Mg-Zr-Ru compound MgZrRu₄ [F4̄3m, No. 216] / PBEsol+DMFT / largest local d moment surviving at long times in the paramagnet: 0.192 μ_B / largest instantaneous d-shell moment m_inst: 1.553 μ_B / mass enhancement factor: 1.256
titanium vanadium carbide (Ti₄V₂C₃) [P31m, No. 157] / HSE06 / density of states within about 0.2 eV of the Fermi energy: 0.794 states/eV per atom